Within r²SCAN, ScMg2Co9 (R-3m, rhombohedral) is found to have a scandium electric field gradient (Vzz) of 3.75 ×10²¹ V/m², a η of the EFG at Sc of 0.00, a magnitude of the Sc quadrupole coupling constant of 20.0 MHz, a highest Sc NQR frequency of 4.28 MHz, a magnesium electric field gradient (Vzz) of 0.17 ×10²¹ V/m² and a η of the EFG at Mg of 0.00.
AgGaP2Se6 (P-31c) was studied in r²SCAN+rVV10, where its phosphorus electric field gradient (Vzz) equals -0.21 ×10²¹ V/m², its η of the EFG at P equals 0.00, its selenium electric field gradient (Vzz) equals 42.6 ×10²¹ V/m² and its η of the EFG at Se equals 0.42.
Co2RhS4 (Imma) was studied in r²SCAN, where its rhodium electric field gradient (Vzz) equals -3.18 ×10²¹ V/m² and its η of the EFG at Rh equals 0.12.
Cs3In2I7 (I4/mmm, tetragonal) was studied in r²SCAN+rVV10, where its indium electric field gradient (Vzz) equals 1.63 ×10²¹ V/m², its η of the EFG at In equals 0.00, its magnitude of the In quadrupole coupling constant equals 30.4 MHz and its highest In NQR frequency equals 5.06 MHz.
Within r²SCAN, CaZn3In (Cmme, orthorhombic) is found to have a calcium electric field gradient (Vzz) of 1.06 ×10²¹ V/m², a η of the EFG at Ca of 0.18, a magnitude of the Ca quadrupole coupling constant of 1.05 MHz, a highest Ca NQR frequency of 0.224 MHz, an indium electric field gradient (Vzz) of -5.40 ×10²¹ V/m² and a η of the EFG at In of 0.43.
LaZr3F15 (R3m, rhombohedral) was studied in r²SCAN, where its lanthanum electric field gradient (Vzz) equals -6.64 ×10²¹ V/m², its η of the EFG at La equals 0.00, its magnitude of the La quadrupole coupling constant equals 33.1 MHz, its highest La NQR frequency equals 7.09 MHz, its zirconium electric field gradient (Vzz) equals 10.5 ×10²¹ V/m² and its η of the EFG at Zr equals 0.82.
Within r²SCAN, TiV5C4 (C2/m, monoclinic) is found to have a titanium electric field gradient (Vzz) of -1.34 ×10²¹ V/m², a η of the EFG at Ti of 0.69, a magnitude of the Ti quadrupole coupling constant of 7.99 MHz and a highest Ti NQR frequency of 1.63 MHz.
K3Tl3CrBr8 (C2/m, monoclinic) was studied in r²SCAN+U+rVV10, where its chromium electric field gradient (Vzz) equals -7.42 ×10²¹ V/m², its η of the EFG at Cr equals 0.01, its magnitude of the Cr quadrupole coupling constant equals 26.9 MHz and its highest Cr NQR frequency equals 13.5 MHz.